Calculated properties

crystal & symmetry & theory & remark & result \\
\hline
Sr3YbRhO6 & R-3c, no. 167 & r2SCAN & - & electron density of states mass 27 m_e; effective density of conduction states at 300 K 3.4e+21 per cm³; distance to the next conduction band of its spin 2.07 eV; hole mass 6.4 m_e; hole density of states mass 13 m_e; effective density of valence states at 300 K 1.2e+21 per cm³ \\
SrAu6Si2 & P4/mmm, no. 123 & r2SCAN & - & states at Fermi level with spin-orbit coupling 0.27 per eV per atom \\
YCuTe2 & P2/m & r²SCAN+rVV10 & - & electron mass (along [10−1]) 0.22 m_e; electron mass (at 5° from [101]) 0.36 m_e; electron mass (along b) 0.46 m_e \\
Cs3Bi3USe8 & R-3m, no. 166 & r²SCAN+rVV10 & - & density 5.95 g/cm³ \\
SrErCuS3 & Cmcm, no. 63 & r2SCAN & - & mean Bader basin volume (Sr) 18.6 Å³; mean Bader basin volume (Er) 14.3 Å³; mean Bader basin volume (Cu) 13.0 Å³; mean Bader basin volume (S) 27.5 Å³ \\
MnNpBr6 & R-3, no. 148 & r²SCAN+U+rVV10 & - & hole mass (in the ab plane) 3.2 m_e; hole mass (along c) 3.0 m_e \\
Mg6Pd5In & Immm & r2SCAN & metallic, and in good metals electrons carry most of the heat & bulk over shear modulus 3.12; longitudinal sound speed 4.46 km/s; transverse sound speed 2.11 km/s; mean sound speed 2.38 km/s; Debye temperature 277 K; minimum lattice thermal conductivity 0.74 W/(m K) \\
Ru2IrO6 & P321, no. 150 & r2SCAN & - & shear modulus 87.4 GPa; Young's modulus 235 GPa; Poisson ratio 0.34; density 8.69 g/cm³; hydrostatic bulk modulus 241 GPa; universal anisotropy index 1.6 \\